Mo3VS8 in #25
functional: GFN1-xTB (tight binding)
remark: doubtful: it relaxed to a cell whose proportions differ from the given one's by over 8%; without LO-TO splitting
highest zone-center phonon frequency: 409 cm⁻¹

Pd5IrGeSi2 in Amm2, +3% biaxial strain in the (010) plane
functional: r2SCAN
volume: 15.0 Å³ per atom

HfNbCN in #123, +1.5% biaxial strain in the (001) plane
functional: PBE
volume: 11.8 Å³ per atom

In3YAl2N6 in #8
functional: PBE
hole mass (harmonic mean over directions): 1.344 m_e